Calculated properties

Ba2FeVO6 (space group Pmm2, No. 25), -4.5% equibiaxial strain in (100)
functional: GGA-PBE
net magnetic moment μ: 0.35 μ_B/atom

LiGd2ZnIn2 (space group P-6m2, No. 187)
functional: r2SCAN+D3(BJ)
net magnetic moment μ: 2.57 μ_B/atom

Mn2SbCl (space group P3m1, No. 156), at the lattice parameters of Mn2AsCl
functional: r2SCAN+rVV10
net magnetic moment μ: 2.12 μ_B/atom

manganese phosphorus triselenide (MnPSe3) (space group R-3, No. 148), sheared by +4.5% between the [11-20] and [1-100] axes
functional: LDA
net magnetic moment μ: 0.00 μ_B/atom

Mn2GaAl2Ge (space group P4mm, No. 99)
functional: GGA-PBE
net magnetic moment μ: 0.65 μ_B/atom

La3FeAl2O9 (space group P4/mmm, No. 123), -3% equibiaxial strain in (001)
functional: LDA
remark: doubtful
net magnetic moment μ: 0.16 μ_B/atom

MnZnSSe (space group Cm, No. 8)
functional: GGA-PBEsol
net magnetic moment μ: 0.00 μ_B/atom

manganese silicon nitride (MnSiN2) (space group Pna2_1, No. 33), collinear AFM, moments changing sign from one (001) plane to the next
functional: PBEsol+U
net magnetic moment μ: 0.00 μ_B/atom

V4InO10 (space group C2/m, No. 12)
functional: r²SCAN
net magnetic moment μ: 0.07 μ_B/atom

CrTiMoN3 (space group P3m1, No. 156)
functional: GGA-PBE
net magnetic moment μ: 0.36 μ_B/atom

Y2CoTiO6 (space group P2_1/c, No. 14)
functional: PBE+U
net magnetic moment μ: 0.00 μ_B/atom

Sr3BiCoO6 (space group R-3c, No. 167)
functional: PBE+U
net magnetic moment μ: 0.00 μ_B/atom